Calculated properties

an O vacancy near the interface of SiO2 on GaN(1-100), 4.5 Å into the amorphous SiO2 from interface 1, at a site bonded to 2 Si
functional: HISS
remark: one site in one model; a metastable level in HSE06; the same calculation in HSE06 missed its lab check
thermodynamic charge transition level ε(+1/0) referenced to the GaN valence band maximum: 0.76 eV